compound & symmetry & system & functional & remark & result \\
\hline
amorphous HfO$_2$ with 6.7 OH/nm² & - & reaction O-H* + HfCp2Cl2 → O-Hf(C5H5)2Cl* + HCl (HfCp2Cl2 = dichlorobis(cyclopentadienyl)hafnium), lateral cell area 1.19 nm², under 10 Pa of gas & transition-state theory on HSE06-D3(BJ)//r2SCAN+rVV10 & r2SCAN+rVV10 missed its lab check on sticking probabilities; one patch of a glass that a learned potential made & Arrhenius activation energy of the reaction from the adsorbed state (250 °C) 0.81 eV; log10 of the rate constant of the reaction from the adsorbed state in s⁻¹ (250 °C) 5.6; log10 of the reverse rate constant in s⁻¹ (250 °C) 11.3; log10 of the reaction probability per collision (250 °C) 0.0 \\
ethylcyclopentadiene dehydrogenation (EtCpH* → EtCp* + H*) on Ru(10$\bar{1}$1) & - & EtCpH: 1-ethylcyclopentadiene & rev-vdW-DF2 & - & C-H distance in the transition state (breaking bond) 1.33 Å; magnitude of the transition state's imaginary frequency (rigid slab) 277 cm-1; net Bader charge on the adsorbate in the transition state -0.39 e; zero-point correction to the forward barrier -0.05 eV \\
freestanding ZrO$_2$ membrane with ($\bar{1}$01) faces and 8 cation layers, derived from the monoclinic P21/c polymorph & - & NH substituted for O on both faces, 3 per face per 35 Å² cell & HSE06 on r2SCAN+rVV10 geometries & this method missed its lab check; sensitive to the arrangement of H; the k-mesh can miss a band edge & ionisation energy (from the bulk band edge, mean of both faces) 6.11 eV \\
bare W(110) & - & reaction MoF6 → MoF5* + F* at a full inhibitor layer of trimethoxy(propyl)silane (bound by Si(nPr)(OMe)3 → SiC5H13O2* + CH2O* + ½ H2; 2.0 per nm²), less one molecule per cell,, 1.48 nm² cell & rev-vdW-DF2//r2SCAN+rVV10 & not checked against measurements; from a constrained structure, not a true saddle; other bonds change too; the reference layer relaxed to a lower form & transition-state energy (relative to the separated reactants) -3.33 eV; activation barrier (from the adsorbed state) -0.07 eV; shift of the transition-state energy by the inhibitor (inhibited less uninhibited surface, each at its best site) -0.72 eV \\
periodic (110) heterostructure of alternating SrTiO$_3$ and CaTiO$_3$ perovskite layers & - & 1/1 cation-layer repeat, stress σ = 0, SG P42mc, axes a$_{pc}$ ≤ b$_{pc}$ & LDA & the same calculation in r2SCAN+rVV10 missed its lab check; the cell is polar, so this may be a frozen ferroelectric's response; omits the quantum motion that keeps real SrTiO3 non-polar & soft-mode frequency along a 106 cm-1; soft-mode frequency along b 106 cm-1; soft-mode frequency along c 101 cm-1; soft-mode share of the ionic permittivity along a 0.41; soft-mode share of the ionic permittivity along b 0.41; soft-mode share of the ionic permittivity along c 0.36 \\
cyclo[CH(SiCl)CHCHCHCH] adsorbed on the mixed Ru/Si-terminated (110) surface of CsCl-type RuSi & - & - & rev-vdW-DF2 & - & shortest bond from adsorbate Si to surface Ru 2.43 Å; shortest bond from adsorbate Si to surface Si 2.59 Å; shortest bond from adsorbate C to surface Ru 2.28 Å; Cl-Si bond length within the adsorbate 2.11 Å; Si-C bond length within the adsorbate 1.97 Å; longest C-C bond length within the adsorbate 1.52 Å \\
the reaction CH3NHCH2* → CH3NHCH* + H* on Co(0001) & - & - & harmonic transition-state theory on rev-vdW-DF2 & this method missed its lab check on barriers & log10 of the forward rate constant in s⁻¹ (200 °C) 9.2; log10 of the forward rate constant in s⁻¹ (300 °C) 9.9; log10 of the forward rate constant in s⁻¹ (400 °C) 10.4; log10 of the backward rate constant in s⁻¹ (300 °C, per site at unit coverages) 8.2 \\
the reaction cyclo[CH2CH2CHCHCH2CHCHCH]* → cyclo[CH2CHCHCHCH2CHCHCH]* + H* on Al-terminated θ-CuAl2(001) & - & - & optB88-vdW//rev-vdW-DF2 & not checked against measurements & reaction energy (each species adsorbed separately) 0.23 eV \\
NiO bulk & Fm-3m & etch reaction NiO(s) + 2 HCOOH(g) → Ni(HCOO)2(g) + H2O(g) & RPBE//r2SCAN+rVV10 & only r2SCAN+rVV10 has a lab check's verdict; another spin state is close in energy & overall reaction energy per atom removed 0.43 eV \\
AlF$_3$ on Al/Ni-terminated NiAl(110) & - & - & optB88-vdW//rev-vdW-DF2 & the same calculation in rev-vdW-DF2 missed its lab check & adsorption energy (negative if bound) -1.95 eV; formation energy (against Al(s), HF(g) and H2(g)) -6.02 eV \\
glassy Al$_2$O$_3$ & - & reaction Al-O + NH3 → Al-NH2 + H-O of one molecule with one Al-O bond, product state at one 1.88 Å bond chosen for a low-energy transition state, attacked Al bonded to 5 O, leaving O bonded to 3 Al at 94° and 131° to that bond & r2SCAN+rVV10 & a learned potential made the glass; other bonds change too; the attacked bond doesn't fully break & Bader charge of the attacked Al 2.51 e; Bader charge of the leaving O -1.52 e; Bader charge of the molecule's N -1.64 e; Bader charge of the transferred H 0.65 e \\
Cd$_3$In & No. 221 & at the r2SCAN equilibrium geometry & r²SCAN & the lattice has imaginary phonons at 295 K in one or more functionals & mean Fermi velocity 15.8 ×10⁵ m/s \\
reaction LaCl$_2$Br(g) + e⁻ → LaClBr⁺(g) + Cl(g) + 2e⁻ & - & - & PBE0-D3(BJ)//ωB97X-D3(BJ) & not checked against measurements & thermochemical threshold energy at 0 K 11.18 eV \\
polar orthorhombic (Pca21) HfO2 with La on 6.25% of the cation sites, compensating vacancies on 1.56% of the O sites and uncompensated vacancies on 3.12% of the O sites & - & stress-free, one quasi-random Hf30La2O61 cell & r2SCAN+rVV10 & - & mean Born effective charge of La 4.02 e; mean Born effective charge of Hf 5.12 e; mean Born effective charge of O -2.65 e \\
clean α-MoO$_3$(010) surface with an adsorbed Ir_3 cluster & - & lowest total energy among the structures sampled, no cluster-surface reaction & r2SCAN+rVV10 & this method missed its lab check; an atom lies within the surface & energy to detach one atom as an isolated adatom 0.66 eV \\
anatase-phase TiO$_2$ with 1 Ga substituted for Ti and 1 Li inserted interstitially in a cell of 8 formula units & - & most stable configuration found, fully relaxed cell, P222 symmetry, ideal anatase axes with a ≤ b & GGA-PBEsol & not checked against measurements & lattice constant a 3.797 Å; lattice constant b 3.797 Å; lattice constant c 9.522 Å; volume per formula unit 34.32 Å³; largest deviation of a cell angle from 90° 0.1 degrees \\